CuSiO3 (Pmma), +3% uniaxial strain along [010], other dimensions held by PBEsol+SOC (remark: not the ground state) -> net spin moment 0.2 μB/atom
BaGeAs (P-6m2) by PBEsol -> formation energy per atom -0.7 eV atom⁻¹
In₅P₂AsSb₂ (R3m) by r2SCAN -> lattice parameter a 4.387 Å, unit-cell edge length c 53.91 Å, mass density 5.293 g cm⁻³, average nearest-neighbor distance 2.649 Å
ZrTiCu4In2 (P4/mmm) by PBEsol -> elastic stiffness coefficient c33 171.1 GPa, elastic stiffness coefficient c44 86.43 GPa, Poisson's ratio (Voigt–Reuss–Hill average) 0.319, speed of sound (longitudinal, polycrystalline) 4.972 km/s, transverse wave speed cT in a polycrystalline solid 2.563 km/s, Debye temperature (elastic) 344.1 K
Ga3AlSb4 (Amm2) by MACE-MPA-0 (machine-learned potential) -> formation energy per atom -0.2 eV atom⁻¹
BeBa₂N₂ (I4/mmm), -1.5% uniaxial strain along [100] by r2SCAN -> volume 20 Å³/atom
Rb2AuAs (Cmcm) by r2SCAN+rVV10 -> volume 32 Å³/atom
TaTiCN (P31m) by r2SCAN -> calculated band-gap energy 0.0 eV